{"formula": "CO⁺ + W(CO)3(OH2) + 2e⁻ fragmentation channel of gas-phase W(CO)4(OH2) under electron impact", "xc": "PBE0-D3(BJ)//ωB97X-D3(BJ)", "remark": "not checked against measurements", "minimum energy thermochemically required for the reaction at 0 K [eV]": 15.98}
{"formula": "gas-phase electron-impact dissociative ionization SbFBr2 + e⁻ → F⁺ + SbBr2 + 2e⁻", "xc": "B2GP-PLYP-D3(BJ)//ωB97X-D3(BJ)", "remark": "not checked against measurements", "minimum energy thermochemically required for the reaction at 0 K [eV]": 21.87}
{"formula": "gas-phase dissociative ionization e⁻ + Ga(NHMe)3 → Ga(NHMe)2 + NHMe⁺ (rearranged) + 2 e⁻", "xc": "ωB97M-V//ωB97X-D3(BJ)", "remark": "not checked against measurements", "minimum energy thermochemically required for the reaction at 0 K [eV]": 9.43}
{"formula": "dissociative electron attachment to gas-phase CH2OH forming OH⁻ and CH2", "case": "parent molecule: hydroxymethyl radical", "xc": "PBE0-D3(BJ)//ωB97X-D3(BJ)", "remark": "not checked against measurements", "minimum energy thermochemically required for the reaction at 0 K [eV]": 2.95}
{"formula": "reaction AlH2I(g) + e⁻ → AlHI⁺(g) + H(g) + 2e⁻", "xc": "r²SCAN-D4//ωB97X-D3(BJ)", "remark": "not checked against measurements", "minimum energy thermochemically required for the reaction at 0 K [eV]": 10.58}
{"formula": "gas-phase dissociative ionization e⁻ + Sn(OH)(OiPr) → Sn(OH)⁺ + OiPr + 2 e⁻", "xc": "ωB97M-V//ωB97X-D3(BJ)", "remark": "not checked against measurements", "minimum energy thermochemically required for the reaction at 0 K [eV]": 10.24}
{"formula": "gas-phase dissociative ionization e⁻ + n-C5H12 → CH3CHCH2CH2CH3⁺ + H + 2 e⁻", "case": "parent molecule: pentane", "xc": "PBE0-D3(BJ)//ωB97X-D3(BJ)", "minimum energy thermochemically required for the reaction at 0 K [eV]": 11.04}
{"formula": "OH⁺ + AsH2 + 2e⁻ fragmentation channel of gas-phase AsH2(OH) under electron impact", "xc": "B2GP-PLYP-D3(BJ)//ωB97X-D3(BJ)", "remark": "not checked against measurements", "minimum energy thermochemically required for the reaction at 0 K [eV]": 16.16}
{"formula": "gas-phase ion-pair formation e⁻ + Sn(SiMe3)Cl3 → SnCl3⁻ + SiMe3⁺ + e⁻", "xc": "B2GP-PLYP-D3(BJ)//ωB97X-D3(BJ)", "remark": "not checked against measurements", "minimum energy thermochemically required for the reaction at 0 K [eV]": 5.23}
{"formula": "gas-phase dissociative ionization e⁻ + OSiMe3 → SiMe3 + O⁺ + 2 e⁻", "case": "parent molecule: trimethylsiloxyl radical", "xc": "r²SCAN-D4//ωB97X-D3(BJ)", "remark": "not checked against measurements", "minimum energy thermochemically required for the reaction at 0 K [eV]": 18.69}
{"formula": "gas-phase ion-pair formation e⁻ + MoO2MeCl → MoO2Cl⁻ + CH3⁺ + e⁻", "xc": "PBE0-D3(BJ)//ωB97X-D3(BJ)", "remark": "not checked against measurements; a ground state's spin is unsure", "minimum energy thermochemically required for the reaction at 0 K [eV]": 10.47}
{"formula": "dissociative electron attachment to gas-phase Al(GeH3)Cl2 forming GeH3⁻ and AlCl2", "xc": "r²SCAN-D4//ωB97X-D3(BJ)", "remark": "not checked against measurements", "minimum energy thermochemically required for the reaction at 0 K [eV]": 1.20}
{"formula": "the gas-phase dissociative ionization e⁻ + Si(OH)(OtBu)3 → Si(OtBu)3 + OH⁺ + 2 e⁻", "xc": "r²SCAN-D4//ωB97X-D3(BJ)", "remark": "not checked against measurements", "minimum energy thermochemically required for the reaction at 0 K [eV]": 18.63}
{"formula": "dissociative electron attachment to gas-phase Y(OH)2 forming OH⁻ and Y(OH)", "xc": "ωB97M-V//ωB97X-D3(BJ)", "remark": "not checked against measurements", "minimum energy thermochemically required for the reaction at 0 K [eV]": 3.14}
{"formula": "reaction IF7(g) + e⁻ → IF6⁺(g) + F(g) + 2e⁻", "xc": "r²SCAN-D4//ωB97X-D3(BJ)", "remark": "not checked against measurements", "minimum energy thermochemically required for the reaction at 0 K [eV]": 12.02}
{"formula": "the gas-phase ion-pair formation e⁻ + Hf(CH2tBu)Cl3 → HfCl3⁻ + CH2tBu⁺ (rearranged) + e⁻", "xc": "PBE0-D3(BJ)//ωB97X-D3(BJ)", "remark": "not checked against measurements", "minimum energy thermochemically required for the reaction at 0 K [eV]": 8.41}
{"formula": "gas-phase dissociative electron attachment e⁻ + MoMeCl2 → MoMeCl + Cl⁻", "xc": "r²SCAN-D4//ωB97X-D3(BJ)", "remark": "not checked against measurements", "minimum energy thermochemically required for the reaction at 0 K [eV]": 0.55}
{"formula": "the gas-phase dissociative ionization e⁻ + Si(NMe2)3(NEtMe) → Si(NMe2)3⁺ + NEtMe + 2 e⁻", "xc": "B2GP-PLYP-D3(BJ)//ωB97X-D3(BJ)", "remark": "not checked against measurements", "minimum energy thermochemically required for the reaction at 0 K [eV]": 9.00}
{"formula": "gas-phase ion-pair formation e⁻ + SiCl(NMe2)2 → Si(NMe2)2⁺ + Cl⁻ + e⁻", "xc": "PBE0-D3(BJ)//ωB97X-D3(BJ)", "remark": "not checked against measurements", "minimum energy thermochemically required for the reaction at 0 K [eV]": 6.87}
{"formula": "the gas-phase dissociative ionization e⁻ + CuS → Cu + S⁺ + 2 e⁻", "xc": "B2GP-PLYP-D3(BJ)//ωB97X-D3(BJ)", "remark": "not checked against measurements", "minimum energy thermochemically required for the reaction at 0 K [eV]": 13.08}
{"formula": "gas-phase ion-pair formation e⁻ + Hhfac → CF3C(OH)CC(O)CF3⁺ (rearranged) + H⁻ + e⁻", "case": "parent molecule: hexafluoroacetylacetone (enol)", "xc": "PBE0-D3(BJ)//ωB97X-D3(BJ)", "remark": "not checked against measurements", "minimum energy thermochemically required for the reaction at 0 K [eV]": 13.79}
{"formula": "gas-phase ion-pair formation e⁻ + Sn(dmamp) → Sn⁻ + dmamp⁺ (rearranged) + e⁻", "case": "dmamp: 1-dimethylamino-2-methyl-2-propoxo", "xc": "ωB97M-V//ωB97X-D3(BJ)", "remark": "not checked against measurements", "minimum energy thermochemically required for the reaction at 0 K [eV]": 7.26}
{"formula": "gas-phase dissociative electron attachment e⁻ + InMe(OAc) → InMe + OAc⁻", "xc": "r²SCAN-D4//ωB97X-D3(BJ)", "remark": "not checked against measurements", "minimum energy thermochemically required for the reaction at 0 K [eV]": -0.06}
{"formula": "electron-attachment-induced fragmentation of vapor-phase AlCl2 into AlCl⁻ and neutral Cl", "xc": "B2GP-PLYP-D3(BJ)//ωB97X-D3(BJ)", "remark": "not checked against measurements", "minimum energy thermochemically required for the reaction at 0 K [eV]": 2.90}